{"formula": "ordered Ca2Si0.5Ge0.5", "sg": "R-3m", "xc": "HLE17", "electron effective mass [m_e]": 0.64}
{"formula": "AlIn2Ti3", "sg": "P4/mmm", "case": "on the lattice of Sc3In2Al", "xc": "r2SCAN meta-GGA", "resistivity at 300 K [μΩ cm]": 50}
{"formula": "ordered CaS0.8Se0.2", "sg": "I4/mmm", "xc": "DFT (PBEsol)", "elastic constant C33 [GPa]": 134.0, "elastic constant C44 [GPa]": 32.11, "Poisson's ratio (Hill average)": 0.224, "longitudinal speed of sound in a polycrystal [km/s]": 6.192, "transverse speed of sound in a polycrystal [km/s]": 3.695, "elastic Debye temperature [K]": 428.1}
{"formula": "ordered ZrS0.5Se0.5Te", "sg": "Pm", "xc": "LDA+SOC", "density of states within about 0.2 eV of the Fermi level [states/eV per atom]": 0.198}
{"formula": "Lu4SiGe3O14", "sg": "R-3m", "xc": "HSE06+BSE", "refractive index at 589 nm with excitons": 1.994}
{"formula": "Be2Si", "sg": "Fm-3m", "xc": "r2SCAN meta-GGA", "density [g/cm³]": 2.078, "mean distance to the nearest neighbour [Å]": 2.287, "lattice constant a [Å]": 5.282, "mean distance from the Be site to its 4 nearest neighbours [Å]": 2.287}
{"formula": "NiIrBa2O6", "sg": "I4/mmm", "case": "on the lattice of Sr2IrNiO6", "xc": "DFT (PBEsol)", "remark": "without LO-TO splitting", "highest zone-center phonon [cm-1]": 752}
{"formula": "IrHf3Zr2", "sg": "R-3m", "xc": "vdW-DF-cx", "volume [Å³/atom]": 21}
{"formula": "ordered In0.2Ga0.8P0.4As0.6", "sg": "R3m", "case": "-2.4% biaxial strain in the (0001) plane", "xc": "r2SCAN meta-GGA", "volume [Å³/atom]": 22}
{"formula": "Ru2MnAs", "sg": "Fm-3m", "xc": "r²SCAN+rVV10", "density of states within about 0.2 eV of the Fermi level [states/eV per atom]": 0.571, "mean Fermi velocity [10⁵ m/s]": 3.388, "spin polarisation near the Fermi level [%]": 91.74, "largest spin moment on one atom [μB]": 3.639}
{"formula": "GaAlBaSe4", "sg": "Ama2", "xc": "r2SCAN meta-GGA", "mean distance from Al to its 4 nearest neighbours [Å]": 2.404}
{"formula": "WNiP2", "sg": "P6_3/mmc", "xc": "DFT (PBEsol)", "resistivity from phonons at 300 K (in the basal plane) [μΩ cm]": 22.09, "resistivity from phonons at 300 K (along c) [μΩ cm]": 19.79, "electron-phonon coupling constant λ": 0.289, "electrons' mean free path at 300 K [nm]": 10.84}